Simulation summary

We ran r²SCAN ΔSCF on r²SCAN+rVV10 geometries on an N atom (in a molecule with no bond to the surface; bonded to 2 H and N; accepting 2 H bonds from O; one of 2 alike) of intact adsorbed N2H4 on amorphous SiO2 surface with OH at an areal density of 4.1 nm⁻² (surface coverage 0.69 nm⁻²) (remark: not checked against measurements; one small patch, and a learned potential made the glass; the surface is metastable, as it has a lower form) and found that its N 1s core-electron binding energy shift (ΔCEBE) relative to N bound to 2 H and N in an isolated N2H4 molecule is 1.07 eV, its initial-state contribution to the N 1s core-level shift relative to N bonded to 2 H and N in gas-phase N2H4 is 2.04 eV and its relaxation contribution to the N 1s chemical shift, referenced to nitrogen bonded to 2 H and one N in the free N2H4 molecule is -0.97 eV.